{"formula": "SiHCl3 on the Mo/Si-terminated (110) surface of tetragonal MoSi2", "xc": "detailed balance with unit sticking on RPBE//rev-vdW-DF2", "remark": "the same calculation in rev-vdW-DF2 missed its lab check on binding energies", "log10(kd/s⁻¹) for desorption at 200 °C": 9.8, "log10(kd/s⁻¹) for desorption at 300 °C": 10.9, "log10(kd/s⁻¹) for desorption at 400 °C": 11.7}
{"formula": "SiF3I* on Ni/Si-terminated NiSi(111)", "xc": "detailed balance with unit sticking on optB88-vdW//rev-vdW-DF2", "remark": "the same calculation in rev-vdW-DF2 missed its lab check on binding energies", "log10(kd/s⁻¹) for desorption at 200 °C": 11.7, "log10(kd/s⁻¹) for desorption at 300 °C": 12.4, "log10(kd/s⁻¹) for desorption at 400 °C": 12.8}
{"formula": "MoF5 on Mo(321)", "xc": "detailed balance with unit sticking on optB88-vdW//rev-vdW-DF2", "remark": "the same calculation in rev-vdW-DF2 missed its lab check on binding energies; some starts fell apart, so it may be short-lived", "log10(kd/s⁻¹) for desorption at 200 °C": -31.7, "log10(kd/s⁻¹) for desorption at 300 °C": -23.0, "log10(kd/s⁻¹) for desorption at 400 °C": -16.8}
{"formula": "CH3CH2OH on Ru(0001)", "xc": "detailed balance with unit sticking on optB88-vdW//rev-vdW-DF2", "remark": "the same calculation in rev-vdW-DF2 missed its lab check on binding energies", "log10(kd/s⁻¹) for desorption at 200 °C": 7.5, "log10(kd/s⁻¹) for desorption at 300 °C": 9.0, "log10(kd/s⁻¹) for desorption at 400 °C": 10.0}
{"formula": "SiCl3F* on Co/Si-terminated CoSi(100)", "xc": "detailed balance with unit sticking on rev-vdW-DF2", "remark": "this method missed its lab check on binding energies", "log10(kd/s⁻¹) for desorption at 200 °C": 10.7, "log10(kd/s⁻¹) for desorption at 300 °C": 11.6, "log10(kd/s⁻¹) for desorption at 400 °C": 12.2}
{"formula": "CH2CO on W(110)", "xc": "detailed balance with unit sticking on RPBE//rev-vdW-DF2", "remark": "the same calculation in rev-vdW-DF2 missed its lab check on binding energies", "log10(kd/s⁻¹) for desorption at 200 °C": -2.8, "log10(kd/s⁻¹) for desorption at 300 °C": 0.8, "log10(kd/s⁻¹) for desorption at 400 °C": 3.3}
{"formula": "SiH2Cl2 adsorbed on Cu(111)", "xc": "detailed balance with unit sticking on rev-vdW-DF2", "remark": "this method missed its lab check on binding energies", "log10(kd/s⁻¹) for desorption at 200 °C": 11.7, "log10(kd/s⁻¹) for desorption at 300 °C": 12.5, "log10(kd/s⁻¹) for desorption at 400 °C": 13.0}
{"formula": "fluorine adatom on the (211) surface of rhodium", "xc": "detailed balance with unit sticking on optB88-vdW//rev-vdW-DF2", "remark": "the same calculation in rev-vdW-DF2 missed its lab check on binding energies", "log10(kd/s⁻¹) for desorption at 200 °C": -30.7, "log10(kd/s⁻¹) for desorption at 300 °C": -22.8, "log10(kd/s⁻¹) for desorption at 400 °C": -17.3}